Q: What does transition-state theory on optB88-vdW//r²SCAN+rVV10 give for bis(ethylcyclopentadienyl)ruthenium adsorbed on a full inhibitor layer of butanethiol (bound by BuSH → C4H9S* + ½ H2; 6.1 per nm²) on bare W(110) surface (at a gas pressure of 10 Pa, in a 1.48 nm² simulation cell) (remark: not checked against measurements; with estimated vibrations)?
A: The log10 θeq of the intact molecule at 250 °C, neglecting reactions is -9.3.

Q: What does transition-state theory on rev-vdW-DF2//r²SCAN+rVV10 give for H2 adsorbed on Mo(cht)(CO)₃-dosed a-HfO₂, 6.7 OH/nm², i.e. Mo(cht)(CO)₃ → Mo(cht)(CO)₂* + CO (at a gas pressure of 10 Pa, in a 1.19 nm² simulation cell) (remark: not checked against measurements; one patch of a glass that a learned potential made; the precursor's own reaction is doubtful; the reference surface relaxed to a lower form)?
A: The log10 θeq of the intact molecule at 250 °C, neglecting reactions is -8.0.

Q: What does transition-state theory on rev-vdW-DF2//r²SCAN+rVV10 give for MoCl5 adsorbed on a full inhibitor layer of diethyl disulfide (bound by Et2S2 → 2 C2H5S*; 2.8 per nm²), less one molecule per cell, on bare TiN(100) surface (at a gas pressure of 10 Pa, in a 1.78 nm² simulation cell) (remark: not checked against measurements; the adsorbed precursor is ionized, so this holds only at about one per cell; with estimated vibrations)?
A: The log10 θeq of the intact molecule at 400 °C, neglecting reactions is -3.0.

Q: What does transition-state theory on ωB97M-V//r²SCAN+rVV10 give for tricarbonyl(trimethylenemethane)ruthenium adsorbed on a full inhibitor layer of (dimethylamino)dimethyl(3,3,3-trifluoropropyl)silane (bound by SiMe2(C2H4CF3)(NMe2) + H* → SiC5H10F3* + C2H7N; 2.1 per nm²), less one molecule per cell, on amorphous SiO2 with 4.1 OH per nm² (1.45 nm² cell, gas at 10 Pa) (remark: not checked against measurements; one patch of a glass that a learned potential made; the slab has a lower form; with estimated vibrations)?
A: The log10 θeq of the intact molecule at 250 °C, neglecting reactions is -7.3.